DFT results

| compound | space group | system | functional | remark | result |
|---|---|---|---|---|---|
| InNb₄Pd | Cmmm, No. 65 | - | DFT-r2SCAN | - | calculated band gap 0.00 eV |
| InPtTi | P6₃/mmc, No. 194 | - | DFT-PBEsol | - | electronic density of states near the Fermi level (within about 0.4 eV) 0.725 states/eV per atom |
| AuCdY | P4/mmm, No. 123 | - | DFT-PBEsol | - | calculated band gap 0.00 eV |
| ordered Zn₀.₅Cd₀.₅TiO₃ | R3, No. 146 | 1:1 superlattice | DFT-r2SCAN | - | volume per atom 10.9 Å^3/atom |
| ordered Hf₀.₅Zr₀.₅Ge | Pmc2₁, No. 26 | 2:2 superlattice | DFT-HSE06 | - | electronic density of states near the Fermi level (within about 0.4 eV) 0.225 states/eV per atom |
| Mn10FeCo | Cmmm | 2 + 2 superlattice | DFT-r2SCAN | doubtful: it relaxed to a cell whose proportions differ from the given one's by over 8% | formation energy from the elements 0.06 eV per atom |
| CaCe₃S₄ | Cmmm, No. 65 | - | PET-OMat-S (machine-learned potential) | - | formation energy from the elements -2.03 eV per atom |
| MgNi₄Zr | F4̄3m, No. 216 | - | DFT-r2SCAN | - | bulk modulus B0 166 GPa |
| AgHf₂MgPd₂Zr₂ | P4mm, No. 99 | 1:1 superlattice | DFT-r2SCAN | - | density 9.453 g/cm³; average nearest-neighbor distance ⟨dNN⟩ 2.852 angstrom; a-axis length 3.331 angstrom; unit-cell edge length c 14.01 angstrom; mean Mg–neighbor distance (13 nearest neighbors) 3.111 angstrom; mean Ag–neighbor distance (13 nearest neighbors) 3.037 angstrom |
| MoFePt2 | P4/mmm | - | HISS | - | calculated band gap 0.00 eV |
| Heusler AlFe₂Ti | - | - | PBEsol+DMFT | - | largest long-lived d-shell local moment in the paramagnetic state 0.404 μB; maximum instantaneous local moment of a d shell 1.717 μB; ratio of the quasiparticle effective mass to the band mass 1.497 |
| ordered Cr₃Sn₀.₅Ge₀.₅ | P3̄m1, No. 164 | 2:2 superlattice | optB86b-vdW | - | formation energy from the elements 0.18 eV per atom |
| Hf₄Rh₃Ru | Amm2, No. 38 | - | DFT-r2SCAN | - | volume per atom 17.4 Å^3/atom |
| GeTi₃ | Cmcm, No. 63 | - | PET-OMat-S (machine-learned potential) | - | formation energy from the elements -0.42 eV per atom |
| GeLiLuPd | F4̄3m, No. 216 | - | DFT (LDA) | - | reciprocal of the direction-averaged inverse hole effective mass 0.219 m₀ |
| CrFeNi₈ | P4/n, No. 85 | 2:2 superlattice | DFT-PBEsol | doubtful | formation energy from the elements -0.02 eV per atom |
| AlHfTi₆ | P6̄m2, No. 187 | 1:1 superlattice | DFT (LDA) | - | electronic density of states near the Fermi level (within about 0.4 eV) 1.194 states/eV per atom |
| Ti3Pt | Pm-3n | - | r2SCAN+rVV10 | - | electronic density of states near the Fermi level (within about 0.4 eV) 1.165 states/eV per atom |
| Co₂P₂Ti | P3̄m1, No. 164 | - | DFT-PBEsol | - | formation energy from the elements -0.93 eV per atom |
| AgAuCdCuSc₄ | R3m, No. 160 | 1:1 superlattice | SevenNet-0 (machine-learned potential) | - | bulk modulus B0 81 GPa |
| Ba₂GaHg₃Sr₂ | Pm, No. 6 | 2:2 superlattice | DFT-r2SCAN | - | density 6.714 g/cm³; average nearest-neighbor distance ⟨dNN⟩ 3.313 angstrom; a-axis length 8.510 angstrom; unit-cell parameter b 5.201 angstrom; unit-cell edge length c 12.53 angstrom; cell angle beta (conventional cell) 90.83 degrees |
| RhV | Cmmm, No. 65 | - | rev-vdW-DF2 | - | electronic density of states near the Fermi level (within about 0.4 eV) 0.883 states/eV per atom |
| Fe₃NiPd₄ | I4/mmm, No. 139 | - | MACE-MPA-0 (machine-learned potential) | - | elastic stiffness coefficient c44 101.4 GPa; ν_VRH 0.308; longitudinal acoustic velocity (polycrystalline average) 5.279 km s⁻¹; vt (polycrystal) 2.778 km s⁻¹; Debye temperature from elastic constants 385.1 K |
| AsMnTe₂ | R3̄m, No. 166 | 1:1 superlattice | TM | - | volume per atom 23.7 Å^3/atom |